{"compound": "orthorhombic scandium gallium phosphide Sc2GaP", "space_group": "Cmcm, #63", "system": "under biaxial strain of -0.5% in the (001) plane", "method": "MACE-MPA-0 (machine-learned potential)", "volume [Å³ per atom]": 19.5}